DFT results

Formula  System  Method  Remark  Result
the aqueous cleavage of the Si-Ge bond of Si(GeH3)(SiH3)(OH)-GeH3 (a cluster model of SiGe) by F⁻  3 further explicit waters, etchant at 1 mol/L, associative path  r²SCAN-D4/SMD//B3LYP-D4  this method missed its lab check; the change with temperature is unreliable; ωB97M-V's barriers for Ge and SiGe are far above those from measured etch rates  common logarithm of the transition-state theory (TST) rate per bond per second in 1 molar etchant at 80 °C 4.9
Sn-O bond breaking by HF(aq) in SnO₂ modeled as a Sn(OH)₃-OSn(OH)₃ cluster  6 additional explicit water molecules, 1 M etchant, pathway in which the metal first binds the incoming group  r²SCAN-D4/SMD//B3LYP-D4  this method missed its lab check; the change with temperature is unreliable; the vibrations don't confirm a saddle; the metal has fewer neighbors than in many solids, so may react far more easily than its film; the metal may hold too few waters; ωB97M-V's barriers on metals are below measured ones; forms with a further bridge, which can be much lower, were left out  common logarithm of the transition-state theory (TST) rate per bond per second in 1 molar etchant at 80 °C 4.6
water attack on cluster-modeled SiO₂ (Si(OH)F₂-OSiH₃) with Si-O bond rupture in aqueous solution  6 additional explicit water molecules, pure water, associative mechanism  r²SCAN-D4/SMD//B3LYP-D4  this method missed its lab check; the change with temperature is unreliable  base-10 logarithm of the per-bond Eyring rate (s⁻¹) in neat water at 80 °C 7.3; base-10 logarithm of the per-bond Eyring rate (s⁻¹) in neat water at 160 °C 6.7
In-As bond breaking by HF(aq) in InAs modeled as an In(OH)₂(H₂O)-AsH₂ cluster  6 additional explicit water molecules, 1 M etchant, pathway in which the metal first binds the incoming group  r²SCAN-D4/SMD//B3LYP-D4  this method missed its lab check; the change with temperature is unreliable; the metal has fewer neighbors than in many solids, so may react far more easily than its film; the metal may hold too few waters; ωB97M-V's barriers on metals are below measured ones  common logarithm of the transition-state theory (TST) rate per bond per second in 1 molar etchant at 80 °C 0.2
Ta-O bond breaking by H₃PO₄(aq) in Ta₂O₅ modeled as a TaO(OH)₂-OTaO(OH)₂ cluster  2 additional explicit water molecules, 1 M etchant, pathway in which the metal first binds the incoming group  LC-ωPBE-D3(BJ)/SMD//B3LYP-D4  this method missed its lab check; the change with temperature is unreliable; a lower path may exist; the metal has fewer neighbors than in many solids, so may react far more easily than its film; the metal may hold too few waters; ωB97M-V's barriers on metals are below measured ones; forms with a further bridge, which can be much lower, were left out  common logarithm of the transition-state theory (TST) rate per bond per second in 1 molar etchant at 80 °C 2.3; common logarithm of the transition-state theory (TST) rate per bond per second in 1 molar etchant at 160 °C 4.3
HF-induced Si–C bond scission in Si(OH)₃–CH₃ (low-k OSG cluster model) in water  microsolvated by 2 extra waters, 1 mol/L etchant, associative route  PBE0-D3(BJ)/SMD//B3LYP-D4  this method missed its lab check; the change with temperature is unreliable  common logarithm of the transition-state theory (TST) rate per bond per second in 1 molar etchant at 80 °C -13.3
the aqueous cleavage of the Zn-O bond of Zn(OH)(H2O)2-OGa(OH)2(H2O) (a cluster model of an oxide of In, Ga, Zn or Sn, such as IGZO or ITO) by H2O2 (keeping its O-O bond)  3 further explicit waters, etchant at 1 mol/L, a path on which the metal first binds the new group  r²SCAN-D4/SMD//B3LYP-D4  this method missed its lab check; the change with temperature is unreliable; the metal has fewer neighbors than in many solids, so may react far more easily than its film; the metal may hold too few waters; ωB97M-V's barriers on metals are below measured ones; forms with a further bridge, which can be much lower, were left out  common logarithm of the transition-state theory (TST) rate per bond per second in 1 molar etchant at 80 °C 9.7
aqueous-phase scission of the Si-N linkage of the cluster Si(NHSiH₃)(NH₂)₂-NHSiH₃ (model for Si3N4) by HO₂⁻, keeping the anion's O-O bond unbroken  microsolvated by 3 extra waters, 1 mol/L etchant, associative route  LC-ωPBE-D3(BJ)/SMD//B3LYP-D4  this method missed its lab check; the change with temperature is unreliable; ωB97M-V's Si-N barriers are far below those from measured etch rates  common logarithm of the transition-state theory (TST) rate per bond per second in 1 molar etchant at 80 °C 2.7
the aqueous oxidation of the Si-H bond of SiH(OH)2-H by peracetic acid  3 further explicit waters, etchant at 1 mol/L, multistep oxidation  ωB97M-V/C-PCM//B3LYP-D4  this method missed its lab check; the change with temperature is unreliable  common logarithm of the transition-state theory (TST) rate per bond per second in 1 molar etchant at 80 °C -4.5
aqueous cleavage of the Hf-O bond in Hf(OH)₃-OY(OH)₂(H₂O) (cluster model of doped or mixed HfO₂) by HF₂⁻  3 additional explicit water molecules, 1 M etchant, pathway in which the metal first binds the incoming group  PBE0-D3(BJ)/SMD//B3LYP-D4  this method missed its lab check; the change with temperature is unreliable; the metal has fewer neighbors than in many solids, so may react far more easily than its film; the metal may hold too few waters; ωB97M-V's barriers on metals are below measured ones; forms with a further bridge, which can be much lower, were left out  common logarithm of the transition-state theory (TST) rate per bond per second in 1 molar etchant at 80 °C 2.1
aqueous cleavage of the Si-O bond of SiF-O at a corner of the cube Si8O12, whose other corners bear H (a cluster model of SiO2) by water (helped by H3PO4)  microsolvated by 3 extra waters, 1 mol/L etchant, associative route  LC-ωPBE-D3(BJ)/SMD//B3LYP-D4  this method missed its lab check; the change with temperature is unreliable  common logarithm of the transition-state theory (TST) rate per bond per second in 1 molar etchant at 80 °C 1.0; common logarithm of the transition-state theory (TST) rate per bond per second in 1 molar etchant at 160 °C 1.0
the aqueous cleavage of the Si-N bond of SiF3-NHSi(CH3)3 (a cluster model of SiCN) by H3PO4  3 further explicit waters, etchant at 1 mol/L, associative path  LC-ωPBE-D3(BJ)/SMD//B3LYP-D4  this method missed its lab check; the change with temperature is unreliable; rough, as its top isn't a saddle; ωB97M-V's Si-N barriers are far below those from measured etch rates  common logarithm of the transition-state theory (TST) rate per bond per second in 1 molar etchant at 80 °C 2.6; common logarithm of the transition-state theory (TST) rate per bond per second in 1 molar etchant at 160 °C 4.7